Simulation summary

Task: estimate the DFT-HSE06 result for Pb2CoWO6 (Fm-3m, no. 225).
Answer: largest spin moment on one atom 2.737 μB